Simulation summary

Compound & System & Theory & a [Å] & b-axis length [Å] & c-axis lattice parameter [Å] & avg. dopant–NN distance [Å] & Change in cell volume per atom [%] \\
\hline
α-V2O5 & Se_{O} (1-fold site), 1 of 20 replaced & r2SCAN & 3.529 & 11.46 & 4.948 & 2.124 & 12.16 \\